Calculated properties

hybrid DFT (HSE06) gives Hf4VGa3 (I4/mcm) a density of states within about 0.4 eV of the Fermi energy of 0.713 states/eV per atom.

SCAN+rVV10 gives V_Ga^{0} (next to 4 Al and 8 Ga) in Ga6AlSn (P4/mmm) (32-atom cell) (remark: doubtful) a density of states within about 0.4 eV of the Fermi energy of 0.449 states/eV per atom.

HISS gives a neutral Al-on-Ta antisite in TaCu2Al (P4mm) (32-atom cell) a density of states within about 0.4 eV of the Fermi energy of 0.306 states/eV per atom.

DFT (PBEsol) gives W_Al (11-fold site) in Pt2Al3 (P-3m1) (1 in 27) a density of states within about 0.4 eV of the Fermi energy of 0.239 states/eV per atom.

DFT (PBEsol) gives Nb_Ta in TaIr (P4/mmm) (25% Nb) a density of states within about 0.4 eV of the Fermi energy of 0.765 states/eV per atom.

hybrid DFT (HSE06) gives Pt2CuAl (Pmmm) a density of states within about 0.4 eV of the Fermi energy of 0.193 states/eV per atom.

DFT-LDA predicts that Pb_Al in Cu9GaAl2 (P4/mmm) (1 in 8) has a density of states within about 0.4 eV of the Fermi energy of 0.278 states/eV per atom.

hybrid DFT (HSE06) gives Te_Se^{0} in Nb4GaTe6Se2 (Imm2) (26-atom cell) (remark: doubtful: the average over energy may be far from the value at the Fermi level itself, and can even change the other way) a density of states within about 0.4 eV of the Fermi energy of 0.278 states/eV per atom.

DFT (r2SCAN) predicts that CuAg3Al3 (R3) has a density of states within about 0.4 eV of the Fermi energy of 0.279 states/eV per atom, a G_Hill of 33.43 GPa, a VRH Young's modulus of 90.93 GPa, a single-crystal elastic constant C11 of 153.9 GPa, a single-crystal elastic constant C12 of 91.58 GPa and a single-crystal elastic constant C13 of 74.75 GPa.

hybrid DFT (HSE06) predicts that AuCu4Mg4 (I4/mmm) has a density of states within about 0.4 eV of the Fermi energy of 0.259 states/eV per atom.

r2SCAN+D3(BJ)-ATM gives Bi substituting for Te (site 2 of 4) in HfTiSe2Te2 (P3m1) (1 in 12) a density of states within about 0.4 eV of the Fermi energy of 0.335 states/eV per atom.

r2SCAN+SOC predicts that Cd_Ir in tetragonal VIr (1 in 16) has a density of states within about 0.4 eV of the Fermi energy of 0.907 states/eV per atom.

r2SCAN+rVV10 predicts that NbW2MoCo8 (P-4m2) has a density of states within about 0.4 eV of the Fermi energy of 1.030 states/eV per atom, a spin polarization near the Fermi level of -22.73 % and a max. atomic spin moment ms of 1.889 μB.

DFT (r2SCAN) gives V_Pd^{0} (site 7 of 7) in Pt3Pd13 (Amm2) (32-atom cell) a density of states within about 0.4 eV of the Fermi energy of 1.562 states/eV per atom.

DFT (PBEsol) predicts that MgPdNiIn (F-43m) has a density of states within about 0.4 eV of the Fermi energy of 0.500 states/eV per atom, a G_Hill of 33.41 GPa, a VRH Young's modulus of 91.96 GPa, a single-crystal elastic constant C11 of 135.2 GPa, a single-crystal elastic constant C12 of 117.8 GPa and a single-crystal elastic constant C44 of 74.64 GPa.

DFT-LDA gives BaMg2AgIn (Fmm2) a density of states within about 0.4 eV of the Fermi energy of 0.704 states/eV per atom.

vdW-DF2 gives Vac_Hf^{0} in HfZr2V2N5 (R-3m) (40-atom cell) a density of states within about 0.4 eV of the Fermi energy of 0.465 states/eV per atom, a total spin moment per cell of 0.028 μB and a max. atomic spin moment ms of 0.003 μB.

hybrid DFT (HSE06) gives Ir13AuRh2 (Pmma) (middle pair) a density of states within about 0.4 eV of the Fermi energy of 0.668 states/eV per atom.

r2SCAN+SOC predicts that IrIn5 (Pmma) has a density of states within about 0.4 eV of the Fermi energy of 0.336 states/eV per atom.

DFT (r2SCAN) predicts that TiAg4Al (Cmmm) has a density of states within about 0.4 eV of the Fermi energy of 0.432 states/eV per atom.

DFT (PBEsol) predicts that a neutral Mo vacancy (site 1 of 4) in TaMo3 (P4/mmm) (32-atom cell) has a density of states within about 0.4 eV of the Fermi energy of 0.636 states/eV per atom.

HSE03 predicts that Pd3In (Fmmm) has a density of states within about 0.4 eV of the Fermi energy of 0.324 states/eV per atom.

r2SCAN+SOC gives SrLaGa2 (P-1) a density of states within about 0.4 eV of the Fermi energy of 0.705 states/eV per atom.

DFT (r2SCAN) predicts that Ge substituting for Si in La2RhSi3 (P6/mmm) (1 in 12) has a density of states within about 0.4 eV of the Fermi energy of 0.429 states/eV per atom.

hybrid DFT (HSE06) predicts that Co substituting for Ir (4-fold site) in Y2Ir3PdGa4 (C222) (1 in 9) has a density of states within about 0.4 eV of the Fermi energy of 0.425 states/eV per atom.

DFT (r2SCAN) predicts that Ca2MgCu3Sn4 (C222) has a density of states within about 0.4 eV of the Fermi energy of 0.341 states/eV per atom.

DFT (PBEsol) gives Pd_As^{0} in Pd4Cu3As (I4/mmm) (32-atom cell) a density of states within about 0.4 eV of the Fermi energy of 0.417 states/eV per atom.

r2SCAN+SOC gives Hf_Zr in Zr2V3Cr (R-3m) (1 in 8) a density of states within about 0.4 eV of the Fermi energy of 1.312 states/eV per atom.

rev-vdW-DF2 predicts that V_Se^{0} in PdBiSe (P3m1) (27-atom cell) has a density of states within about 0.4 eV of the Fermi energy of 0.444 states/eV per atom.

DFT (r2SCAN) predicts that Ru_Ni^{0} in RuNi4Al5 (P4/m) (30-atom cell) has a density of states within about 0.4 eV of the Fermi energy of 0.424 states/eV per atom.

DFT (PBEsol) gives Cu_Ir in RuIr3 (Pm-3m) (1 in 24) a density of states within about 0.4 eV of the Fermi energy of 0.876 states/eV per atom.

hybrid DFT (HSE06) predicts that Y2PtAl6Ge4 (R-3m) has a density of states within about 0.4 eV of the Fermi energy of 0.183 states/eV per atom.